Q: What does scalar-relativistic MP2 give for an isolated pair of neutral Be and Cr atoms (lowest electronic state found, relative to the separate atoms) (remark: not checked against measurements)?
A: The interaction energy (0.07 Å apart) is 12036.0 eV, the interaction energy (0.1 Å apart) is 7091.9 eV, the interaction energy (0.125 Å apart) is 4985.5 eV, the interaction energy (0.15 Å apart) is 3681.8 eV, the interaction energy (0.2 Å apart) is 2177.7 eV and the interaction energy (0.25 Å apart) is 1366.4 eV.

Q: What does rev-vdW-DF2 give for SiF2N(CH3)2 adsorbed on Si-terminated NbSi2(10-12) (remark: this method missed its lab check)?
A: The formation energy (against CH4(g), NH3(g), SiH4(g), HF(g) and H2(g)) is -2.70 eV.

Q: What does r²SCAN give for a Zn atom (bonded to 4 O; 3.24 Å from the defect) at an O vacancy (charge +2; the missing O was bonded to 2 In and 2 Zn; nearest metals Zn at 2.3 Å, In at 2.5 Å, In at 2.7 Å, Zn at 3.1 Å and Zn at 3.2 Å) in amorphous In-Zn oxide (In:Zn = 1:1) (remark: such values missed their lab check; a learned potential made the glass)?
A: The quadrupole coupling C_Q of ⁶⁷Zn is 29.9 MHz and the field-gradient asymmetry η is 0.29.

Q: What does PBE0-D3(BJ) give for gaseous AlMe3(NHMe2)?
A: The Al-C distance (centre to ligand) is 1.983 Å, the Al-N distance (centre to ligand) is 2.073 Å, the intrinsic atomic orbital charge on the central Al is 1.06 e and the Bader charge on the central Al is 2.35 e.

Task: estimate the r2SCAN + dilute-defect thermodynamics result for the V_Ni defect in NiSi (nickel monosilicide) (No. 62) (remark: this method missed its lab check on diffusion in compounds).
Answer: effective (Arrhenius) formation energy at 300 °C (stoichiometric crystal) 1.34 eV, effective (Arrhenius) formation energy at 300 °C (0.2 at.% excess Ni) 2.22 eV and effective (Arrhenius) formation energy at 300 °C (0.2 at.% excess Si) 0.11 eV

Q: What does rev-vdW-DF2 on r2SCAN+rVV10 geometries give for single Ru atom on freestanding 1T-PtSe2 monolayer with two Se vacancies at nearest sites on opposite faces (remark: the same calculation in r2SCAN+rVV10 missed its lab check)?
A: The energy relative to the free atom (at the transition state for passing through) is -4.16 eV and the energy relative to an adatom on the pristine sheet (at the transition state for passing through) is -0.64 eV.

Q: What does r²SCAN give for the Cl_O defect in amorphous InGaZnO4 (remark: a learned potential made the glass; not checked against measurements; some of its traps are shallow in r2SCAN, and may ionise in a larger cell)?
A: The standard deviation over sites of the transition level (+1/-1) is 0.40 eV.

Q: What does optB88-vdW on rev-vdW-DF2 geometries give for an ordered monolayer of the sulfonic acid C18H38O3S (R-SO3H → RSO3* + H*, R = octadecyl, H* on a surface anion) on bare monoclinic HfO2(001) (2.53 molecules per nm², 2 per cell) (remark: this kind of calculation missed its lab check; such changes were mostly too negative; includes a rearrangement of the surface)?
A: The change in work function on coating (the step in the vacuum level, with no band bending) is -1.29 eV.

Task: estimate the rev-vdW-DF2 result for the reaction Al(MeCp)(CH3)2* → Al(CH3)2* + (MeCp)* on Al/Sc-terminated Al3Sc(111) (remark: this method missed its lab check).
Answer: activation barrier from the adsorbed reactant 0.08 eV and energy of the transition state relative to the gas-phase reactant -1.46 eV

Q: What does harmonic transition-state theory on optB88-vdW//rev-vdW-DF2 give for the reaction Rh(cod)* → Rh* + cod* on Rh(211) (cod: 1,5-cyclooctadiene) (remark: the same calculation in rev-vdW-DF2 missed its lab check on barriers; DFT didn't follow the whole path)?
A: The log10 of the forward rate constant in s⁻¹ (200 °C) is -2.6, the log10 of the forward rate constant in s⁻¹ (300 °C) is 0.0, the log10 of the forward rate constant in s⁻¹ (400 °C) is 1.8 and the log10 of the backward rate constant in s⁻¹ (300 °C, per site at unit coverages) is 1.8.

Q: What does HSE06 give for an O atom (bonded to 4 Al at 1.76 to 2.21 Å; 3.1 Å into the amorphous Al2O3 from the interface) in a stack of overlayer of Al2O3 on (001)-oriented InAs terminated by indium atoms (remark: one small model of the interface)?
A: The intrinsic-atomic-orbital (IAO) charge of O (ground state) is -0.89 e.

Task: estimate the r2SCAN+rVV10 result for a free-standing wurtzite (P6_3mc) ZnO(11-20) slab with 10 cation layers (each surface carrying 1 added HCl per 29 Å²) (remark: not checked against measurements; sensitive to the arrangement of H; the k-mesh can miss a band edge).
Answer: electron affinity (from the bulk band edge, mean of both faces) 5.97 eV

Q: What does transition-state theory on r2SCAN+rVV10 (no better than guessing on published processes) give for the initial uptake of (cyclopentadienyl)tris(dimethylamido)hafnium with no inhibitor on clean Cu(111) vs. methylated amorphous SiO2 as a proxy for SiOCH, with Si-CH3 and OH densities of 2.8 and 1.4 nm⁻² (10 Pa precursor partial pressure) (remark: this method missed its lab check on sticking probabilities; first steps on ideal surfaces, not a film's selectivity; one patch of a glass that a learned potential made; the slab may have a lower form; this approach missed its lab check on selectivity; uptake on Cu(111) may be too high)?
A: The log10 of the uptake rate on Cu(111) over that on SiOCH (150 °C) is 0.0, the log10 of the uptake rate on Cu(111) over that on SiOCH (250 °C) is -0.1 and the log10 of the uptake rate on Cu(111) over that on SiOCH (350 °C) is -0.3.

Q: What does B2GP-PLYP-D3(BJ)//ωB97X-D3(BJ) give for the gas-phase dissociation SnMe3(CH2tBu) → SnMe2(CH2tBu) + CH3 (remark: not checked against measurements)?
A: The bond dissociation energy at 0 K is 2.89 eV.

Task: estimate the r2SCAN-D4//ωB97X-D3(BJ) result for the loss of Cl⁻ from CFClBrI on gas-phase electron attachment to leave neutral CFBrI (remark: not checked against measurements).
Answer: thermochemical threshold energy at 0 K -0.59 eV

Task: estimate the HISS result for one absorbed water molecule (undissociated or split into a hydroxyl pair) in an amorphous oxide with cation ratio In:Ga:Zn = 3:1:2 (at a site beside a void where it rests at charge 0 as two hydroxyls, with O bonded to Ga at 2.10 Å, In at 2.31 Å, In at 2.42 Å, and O bonded to Ga at 1.93 Å, In at 2.12 Å, Zn at 2.40 Å, Fermi level at the conduction band minimum, against water vapour) (remark: a learned potential made the glass; not checked against measurements, and a related check on crystals missed; without dispersion; one site in one model; includes a lasting rearrangement of the glass).
Answer: formation energy (charge 0) -0.95 eV